DFT results

[PET-OMat-S (machine-learned potential)] Zr2CN [#123], (1 1 0) surface, 4.7 Å thick layer: surface energy γ = 1.4 J m-2
[PBE] RhCo [#166], (10-10) surface, 3.8 Å thick layer: surface energy γ = 2.2 J m-2
[MACE-MPA-0 (machine-learned potential)] Ba3Al2Si2 [#71], (0 1 0) surface, 5.0 Å thick layer: surface energy γ = 0.5 J m-2
[PBEsol] NiSb2 [Pnnm], (010) surface, 6.3 Å film: surface energy γ = 1.1 J m-2